Simulation summary

## HfOs₄Zn₂Ge (hafnium osmium zinc germanide) (space group No. 123)
vdW-DF2 results
V/N: 16.1 Å³ per atom

## LiHfCoGe (space group F-43m)
MACE-MPA-0 (machine-learned potential) results
V/N: 13.4 Å³ per atom

## WMoSSe₃ (space group No. 6), -1.6% axial strain in the [010] direction
GFN1-xTB (tight binding) results
remark: doubtful: it relaxed to a cell whose proportions differ from the given one's by over 8%
V/N: 18.5 Å³ per atom

## intermetallic CoNi₃ (space group No. 129)
HSE results
remark: doubtful: the cell isn't fully relaxed
V/N: 11.2 Å³ per atom

## intermetallic FeIrNiAl (space group No. 47)
PET-OMat-S (machine-learned potential) results
V/N: 12.8 Å³ per atom

## intermetallic FePt₂Zn (space group No. 123)
MACE-MPA-0 (machine-learned potential) results
V/N: 14.3 Å³ per atom

## PdCo₂PtGe₂ (palladium cobalt platinum germanide) (space group No. 156)
HSE results
V/N: 13.5 Å³ per atom

## La₄As₂SSe₂ (space group No. 12)
CHGNet 0.3.0 (machine-learned potential) results
V/N: 29.9 Å³ per atom

## Rh2AgGe (space group Fm-3m)
BLYP results
V/N: 15.9 Å³ per atom

## Ni6Pd2Sn3Sb (space group Pmm2)
r²SCAN+rVV10 results
V/N: 15.9 Å³ per atom

## intermetallic Pt₂NiCu₉ (space group No. 65), (001) plane strained biaxially by +4.5%
PET-OMat-S (machine-learned potential) results
V/N: 12.6 Å³ per atom

## LaAu₂GaO₄ (lanthanum gold gallium oxide) (space group No. 12)
GGA-PBEsol results
V/N: 15.4 Å³ per atom